Simulation summary

Br₆Hg₂KNa (R3̄), (112̄0) slab, 14.2 Å thick layer; HSE06; ionization potential: 7.43 eV
As₂LaLi₃ (P3̄m1), (101̄0) slab, 18.7 Å thick layer; vdW-DF2; ionization potential: 4.33 eV